BiTaN2S (space group P-6m2) by PBEsol → density of states within about 0.4 eV of the Fermi level 0.156 states/eV per atom